OH-terminated amorphous TiO2 (4.1 OH nm⁻²), full inhibitor layer of ethanol (bound by EtOH + OH* → C2H5O* + H2O), 1.46 nm² slab cell, inhibitor loading 4.1 molecules/nm²; r2SCAN+rVV10 (remark: one patch of a glass that a learned potential made; sensitive to the site); slab E_HOMO (vacuum level = 0): -6.23 eV; conduction band minimum of the slab relative to vacuum: -3.24 eV
self-trapped holes (a peroxide at charge +2) in amorphous In-Ga-Zn oxide (In:Ga:Zn = 1:3:2), on atoms within a few Å of an O site at the top of the valence band, originally bonded to Zn at 1.89 Å, Zn at 1.98 Å, In at 2.04 Å, Fermi level at the conduction band minimum, against the perfect film; r²SCAN (remark: a learned potential made the glass; not checked against measurements, and a related check on crystals missed; one site in one model; the holes would rather be in the valence band); E_form, charge state +2: 3.27 eV
bare, unpassivated (100) TiN, Cl atom (bonded to Si) of intact adsorbed Si2Cl6, adsorption density 0.86 nm⁻²; RPBE ΔSCF on r2SCAN+rVV10 geometries (remark: its lab check passed, but had no case like this; partly dissociated, with a bond stretched by over 18%; a charge-transfer final state, so the main line may lie higher); E_B(Cl 2p3/2) (E_F = 0, calibrated to one experimental line): 199.47 eV
near-interface V_O, amorphous HfO2 on 1L MoS2, within non-crystalline HfO2, 1.1 Å from interface no. 1; HSE06+D3(BJ) (remark: one site in one model; shallow levels aren't counted; the defect moves or rebonds away from this site; a lower structure may be missing); stable charge state q for all Fermi levels in the gap of the MoS2 monolayer: 2 e